First-principles data

diamond cubic Si in Fd-3m, Au on Si's site next to N on Si's site, charge +1, spin 1/2, about C1 symmetry, nucleus: Si with 3 Si at 2.33 to 2.36 Å and 1 Au at 2.42 Å, with the most spin; r²SCAN on HSE06 geometries (remark: the isotropic part lacks core polarization); isotropic HFCC of ²⁹Si: -67.9 MHz; ²⁹Si dipolar hyperfine coupling T (A∥ = a_iso + 2T): -23.9 MHz
4H-silicon carbide, B–O defect pair (B_C–Oᵢ), 4H polytype, charge 0, spin 1/2, on the hexagonal site of C, about Cs symmetry, nucleus: Si with 4 C at 1.88 to 1.89 Å, 4.66 Å from the atom with the most spin; PBEsol on HSE06 geometries (remark: this charge is never the stable one; the isotropic part lacks core polarization); isotropic HFCC of ²⁹Si: -34.3 MHz; ²⁹Si dipolar hyperfine coupling T (A∥ = a_iso + 2T): -4.95 MHz